DFT-r2SCAN predicts that the (010) surface of RbLiZn3O4 [Cm] has an ionization potential (IP) of 4.99 eV. r2SCAN+U gives the (001) face of tetragonal Ni2O(SO4) [I41/amd, no. 141] a surface energy σ of 0.88 J m⁻².